Simulation summary

| Compound | Space group | Functional | Remark | Heat of formation [eV/atom] |
|---|---|---|---|---|
| TiSn2PtTe8 | Cm | SCAN+rVV10 | doubtful: it includes the strain energy of another functional's geometry | -0.34 |
| W2HfS5Te | Cm | PET-MAD-S 1.6+D3(BJ) (machine-learned potential) | - | -1.06 |